Calculated properties

formula & symmetry & theory & formation energy per atom [eV per atom] \\
\hline
CsMgBr3 & R-3m, rhombohedral & r²SCAN & -2.00 \\
YSc2Al2N5 & C2/m & PET-MAD-S 1.6+D3(BJ) (machine-learned potential) & -1.80 \\